Calculated properties

formula, case, theory, remark, "binding energy of the Ru 3d5/2 photoemission line (zero at the Fermi level, calibrated using one measured line) [eV]", Ru 3d5/2 BE shift from the substrate signal [eV]
pristine ruthenium (0001) substrate, "surface Ru atom (bonded to 9 Ru, and to 2 C of the adsorbate; level with the adsorbate-free surface's top heavy atom; one of 2 alike) beside the adsorbed product of the step RuCp2 → C10H9Ru* + H* (RuCp2 dissociates at a C-H bond of a ring), adsorbate coverage of 0.99 per nm²", RPBE ΔSCF on r2SCAN+rVV10 geometries, "its lab check passed, but had no case like this; the product may have lower forms", 279.75, -0.25